Compound & Method & Result \\
\hline
the reaction AlH2Cl* → AlHCl* + H* on Al-terminated RuAl(100) & rev-vdW-DF2 & aluminum-hydrogen distance in the activated complex (bond being broken) 3.70 Å; imaginary frequency of the transition state (magnitude, rigid slab) 263 cm⁻¹; transition-state net Bader charge of the adsorbate -1.67 e; ZPE correction to the forward barrier -0.09 eV \\
H abstraction from adsorbed AlH$_2$(N(CH$_3$)$_2$), giving AlH(N(CH$_3$)$_2$)* + H*, on Al-terminated Al$_3$Ta(110) & rev-vdW-DF2 & aluminum-hydrogen distance in the activated complex (bond being broken) 2.66 Å; imaginary frequency of the transition state (magnitude, rigid slab) 378 cm⁻¹; ZPE correction to the forward barrier -0.09 eV \\